Computed values

Compound  Symmetry  Theory  Formation energy [eV/atom]
Ga2C3O9  #167  HSE  -1.5
MgCa3O4  #65  PBE0  -2.9
RhInSn2  Cmce  r²SCAN  -0.3
Tl4In3AlS8  P63/mmc  r2SCAN+rVV10  -0.8